Simulation summary

Within TASK, N on C's site with added H near the interface of SiO2 on 4H-SiC(11-20) (2.4 Å into the 4H-SiC from interface 1) (remark: one site in one model; one charge is only metastable; the passivant doesn't stay bonded at the defect; the same calculation in HSE06 missed its lab check) is found to have a transition level above valence band of 4H-SiC (+1/0) of -0.34 eV.